Simulation summary

When Ca2Pt3InGe4 in P-4m2 is calculated with DFT-r2SCAN, the number of electrons in occupied 5d states per Pt atom is 9.1, the occupied Pt 5d band centre relative to E_F is -3.79 eV, the number of electrons in occupied 5s states per In atom is 1.0, the occupied In 5s band centre relative to E_F is -6.72 eV, the number of electrons in occupied 5p states per In atom is 2.2 and the occupied In 5p band centre relative to E_F is -4.50 eV.

When NbNi2TeSe2 in P21/m is calculated with r2SCAN+rVV10, the number of electrons in occupied 5p states per Te atom is 4.2, the occupied Te 5p band centre relative to E_F is -3.45 eV, the number of electrons in occupied 4p states per Se atom is 4.4 and the occupied Se 4p band centre relative to E_F is -3.83 eV.